Computed values

CaAlSi, film with its surfaces parallel to the (11-20) planes, ~10 Å thick, indexed on the ordered crystal's axes, outermost Ca replaced by Sr by PBEsol => density of states within about 0.2 eV of the Fermi energy 0.464 states/eV per atom
CaMg2Bi2 [P-3m1], (11-20) surface, 7.2 Å film by PBE => theoretical Eg 0.40 eV
C49 TiSi2, (001) surface, film thickness 7.1 Å by r2SCAN => work function φ 4.50 eV [experiment: TiSi2 (Fddd): work function = 3.95 eV]
trigonal Ga4Te3Se [P3m1, no. 156], neutral point defect Ga_Te (site 1 of 3), +2.25% biaxial strain in the (0001) plane, 32-atom supercell by HSE06 (remark: doubtful: the step to a band edge, which was taken from another method's bands, may not hold here) => theoretical ε(lowest unoccupied) − ε(highest occupied) 0.000 eV